Calculated properties

We ran PBEsol on r²SCAN geometries on amorphous Ni60Nb40 with one Nb atom replaced by Ag (arithmetic mean over sites) (remark: not checked against measurements; a learned potential made the glass; only 2 sites gave a value; sites were chosen for an easy hop of the host's atom) and found that its solute–vacancy binding energy for an adjacent Nb vacancy (positive = attraction) is -0.08 eV and its jump barrier into an adjacent niobium vacancy is 0.79 eV.